cubic InP (F-43m, No. 216), under uniaxial tension along [221], all other stress components relaxed by DFT-r2SCAN -> length of the most stretched In–P bond at 12.5% tensile strain 2.732 Å, length of the most stretched In–P bond at 15% tensile strain 2.779 Å, length of the most stretched In–P bond at 17.5% tensile strain 2.832 Å, length of the most stretched In–P bond at 20% tensile strain 2.901 Å, length of the most stretched In–P bond at 22.5% tensile strain 2.993 Å